Calculated properties

| formula | space group | case | functional | remark | result |
|---|---|---|---|---|---|
| Si | - | gallium–chromium defect pair (Ga_Si–Cr_i), charge +1, spin 2, about Cs symmetry, nucleus: Ga with 4 Si at 2.33 to 2.54 Å and 1 Cr at 2.46 Å, part of the defect, 2.46 Å from the atom with the most spin | r²SCAN on HSE06 geometries | - | spin-up minus spin-down electron count in the atom's Voronoi cell -0.016 electrons |
| zinc-blende SiGe | - | substitutional gold impurity at the silicon site (Au_Si), an ordered alloy, charge +1, spin 1, about C1 symmetry, nucleus: Si with 4 Ge at 2.38 to 2.41 Å, 3.96 Å from the atom with the most spin, mean of 2 alike | DD-PBE0 on HSE06 geometries | the ground state is unsure | spin-up minus spin-down electron count in the atom's Voronoi cell 0.039 electrons |
| hafnon (HfSiO4) | - | fluorine–vacancy defect pair (F_O–V_Hf), charge 0, spin 1/2, about C1 symmetry, nucleus: F with 1 Si at 1.62 Å and 1 Hf at 2.46 Å, part of the defect, 3.14 Å from the atom with the most spin | r²SCAN on HSE06 geometries | this charge is never the stable one | spin-up minus spin-down electron count in the atom's Voronoi cell 0.000 electrons |
| 4H-SiC | P6_3mc | substitutional vanadium impurity at the silicon site adjacent to interstitial fluorine, 4H polytype, charge -1, spin 1/2, on the hexagonal site of Si, about Cs symmetry, nucleus: F with 2 Si at 1.87 to 1.88 Å and 1 V at 1.89 Å, part of the defect, 1.89 Å from the atom with the most spin | PBEsol on HSE06 geometries | a mean over unlike nuclei or directions | spin-up minus spin-down electron count in the atom's Voronoi cell 0.015 electrons |
| InP | - | vacancy–hydrogen defect pair (V_In–H_i), charge -1, spin 1/2, about Cs symmetry, nucleus: In with 4 P at 2.55 to 2.57 Å, 2.56 Å from the atom with the most spin | HSE06 hybrid DFT | - | spin-up minus spin-down electron count in the atom's Voronoi cell 0.001 electrons; PAW-sphere s spin population of the atom -0.004 electrons; integrated p spin density inside the atomic PAW sphere -0.007 electrons; atomic d spin population ρd (PAW sphere) 0.009 electrons |
| Ge | - | sulfur–oxygen defect pair (S_Ge–O_i), at the measured lattice, charge +1, spin 1/2, about C1 symmetry, nucleus: Ge with 4 Ge at 2.44 to 2.45 Å, 3.92 Å from the atom with the most spin | DD-PBE0 on HSE06 geometries | - | spin-up minus spin-down electron count in the atom's Voronoi cell 0.031 electrons |
| AlN | - | hafnium–zirconium defect pair (Hf_Al–Zr_Al), charge -1, spin 1/2, about Cs symmetry, nucleus: Hf with 5 N at 2.08 to 2.86 Å, part of the defect, 2.78 Å from the atom with the most spin | DD-PBE0 on HSE06 geometries | - | spin-up minus spin-down electron count in the atom's Voronoi cell 0.195 electrons |
| GaAs | - | tin–vacancy defect pair (Sn_Ga–V_Ga), charge 0, spin 1, about Cs symmetry, nucleus: As with 3 Ga at 2.44 to 2.46 Å, with the most spin | DD-PBE0 on HSE06 geometries | probably depends on the cell's size | spin-up minus spin-down electron count in the atom's Voronoi cell 0.324 electrons |
| monoclinic HfO2 | P2_1/c | lutetium–lithium defect pair (Lu_Hf–Li_i), charge +1, spin 1/2, about C1 symmetry, nucleus: Lu with 7 O at 2.18 to 2.31 Å and 1 Li at 2.60 Å, part of the defect, 2.31 Å from the atom with the most spin | PBEsol on HSE06 geometries | - | spin-up minus spin-down electron count in the atom's Voronoi cell 0.011 electrons |
| monoclinic ZrO2 | - | substitutional scandium impurity at the zirconium site (Sc_Zr), charge +1, spin 1, about C1 symmetry, nucleus: Sc with 7 O at 2.10 to 2.22 Å, part of the defect, 2.16 Å from the atom with the most spin | r²SCAN on HSE06 geometries | a lower, rearranged state exists | spin-up minus spin-down electron count in the atom's Voronoi cell -0.018 electrons |
| HfZrO4 | Pc | strontium–tantalum defect pair (Sr_Hf–Ta_Hf), polar orthorhombic phase, Hf and Zr in alternate (001) planes, charge -2, spin 1/2, about C1 symmetry, nucleus: Hf with 7 O at 2.03 to 2.26 Å, 3.75 Å from the atom with the most spin | r²SCAN on HSE06 geometries | - | spin-up minus spin-down electron count in the atom's Voronoi cell 0.007 electrons |
| zinc-blende GaP | F-43m | Os on Ga's site, charge 0, spin 1/2, about C3v symmetry, nucleus: Ga with 4 P at 2.36 to 2.40 Å, 3.82 Å from the atom with the most spin, mean of 6 alike | HSE06 hybrid DFT | - | spin-up minus spin-down electron count in the atom's Voronoi cell 0.004 electrons; PAW-sphere s spin population of the atom 0.001 electrons; integrated p spin density inside the atomic PAW sphere 0.002 electrons |
| cubic diamond (C) | - | tungsten on a lattice site (W_C), charge 0, spin 1, about Td symmetry, nucleus: C with 4 C at 1.54 Å, 3.57 Å from the atom with the most spin, mean of 6 alike | r²SCAN on HSE06 geometries | - | spin-up minus spin-down electron count in the atom's Voronoi cell 0.000 electrons |
| cubic Y2O3 | Ia-3 | Ge on Y's site next to Zr on Y's site, charge +1, spin 1/2, on the Y site with 6 O at a mean 2.28 Å and the Y site with 6 O at a mean 2.28 Å, about C1 symmetry, nucleus: Y with 6 O at 2.22 to 2.37 Å, 3.81 Å from the atom with the most spin | DD-PBE0 on HSE06 geometries | this charge is never the stable one | spin-up minus spin-down electron count in the atom's Voronoi cell 0.008 electrons |
| corundum (Al2O3) | - | substitutional gold impurity at the aluminum site (Au_Al), charge +1, spin 1/2, about C1 symmetry, nucleus: Au with 6 O at 1.97 to 2.16 Å, part of the defect and with the most spin | DD-PBE0 on HSE06 geometries | - | spin-up minus spin-down electron count in the atom's Voronoi cell 0.416 electrons |
| alpha-quartz SiO2 | - | carbon–sulfur defect pair (C_Si–S_O), charge -1, spin 1/2, about C1 symmetry, nucleus: Si with 4 O at 1.60 to 1.62 Å, 2.92 Å from the atom with the most spin | DD-PBE0 on HSE06 geometries | a lower, rearranged state exists | spin-up minus spin-down electron count in the atom's Voronoi cell 0.015 electrons |